[r2SCAN+rVV10 and r2SCAN] CdSbP in C2, No. 5 (remark: signs depend on the cell's orientation): piezoelectric strain coefficient (d14) = -1.1 pC/N